Ba2TiNbS6 (#187) was studied in r2SCAN+rVV10, where its net magnetic moment μ equals 0.00 μB/atom.

Within DFT-HSE06, CaLu2HfO6 (R3) is found to have a net magnetic moment μ of 0.00 μB/atom.